Formula, Symmetry, Case, Functional, Remark, Result
Cd3MgSeTe3, "R3m, No. 160", -, r2SCAN, -, direction-averaged hole mass mh (harmonic mean) 0.275 mₑ; isotropic shear modulus μ (Hill approximation) 14.61 GPa; aggregate Young's modulus Y (VRH) 39.25 GPa; c11 65.49 GPa; c12 32.00 GPa
Ga5InAu2Sr2, "C2, No. 5", -, PBEsol, -, formation energy from the elements -0.54 eV per atom
AlGa3N3P, "R3m, No. 160", -, r2SCAN, -, CBM effective mass 0.19 mₑ
FeYb2H6, "Fm-3m, No. 225", -, PBEsol, 4f levels left out, isotropic shear modulus μ (Hill approximation) 52.96 GPa; aggregate Young's modulus Y (VRH) 127.7 GPa; c11 151.2 GPa; c12 32.93 GPa; c44 49.19 GPa
PdCo3Ni3, R3m, -, SevenNet-0 (machine-learned potential), -, compression modulus 216 GPa
Os6BSi2, "P-62m, No. 189", -, PET-OMat-S (machine-learned potential), -, lowest zone-centre optic mode frequency (negative when imaginary) 40.45 cm-1
C20H10N2, P-1, at 4 GPa, evGW0@r2SCAN, -, calculated smallest direct gap 2.003 eV
RhFe4Ti5, "P4/mmm, No. 123", -, r2SCAN, doubtful, a-axis lattice constant 2.997 Å; c-axis length 15.12 Å; ρ 6.918 g/cm^3; ⟨dNN⟩ 2.575 Å
Fe3CoPd2Ni6, P4mm, +1% biaxial strain in the (110) plane, r2SCAN, -, a-axis lattice constant 3.635 Å; c-axis length 10.77 Å; ρ 9.233 g/cm^3; ⟨dNN⟩ 2.502 Å; shortest Pd–neighbor distance in the first coordination shell 2.549 Å; maximum first-shell bond length around palladium 2.691 Å
Pt4Ca5, "C2/m, No. 12", -, SevenNet-0 (machine-learned potential), -, "isotropic shear modulus μ (Hill approximation) 16.25 GPa; aggregate Young's modulus Y (VRH) 44.60 GPa; νH 0.372; longitudinal sound speed in the polycrystalline material 3.280 km s⁻¹; speed of sound (shear waves, polycrystal) 1.479 km s⁻¹; Debye characteristic temperature from elastic data 171.3 K"
MoCl6, "P-31m, No. 162", P = 0.5 GPa, mBJ, -, CBM effective mass 1.62 mₑ
C5H12O4, I-4, -, r2SCAN+rVV10, -, CBM effective mass 0.81 mₑ